Compound, Case, Method, Remark, E_a (from the adsorbed state) [eV], E_TS (relative to separated reactants) [eV], E(TS) − E(adsorbed products) [eV]
hydroxylated α-quartz SiO2(0001) (9.7 geminal silanols/nm²), "etch step (*O)Si(OH)3 + H2O(g) → *OH + Si(OH)4(g) (H2O breaking the last Si-O back bond; once the site has reacted with 1 H2O), 1.44 nm² cell", rev-vdW-DF2//r²SCAN+rVV10, r2SCAN+rVV10 missed its lab check on barriers; a higher saddle may lie on the way, 1.35, 0.71, 1.06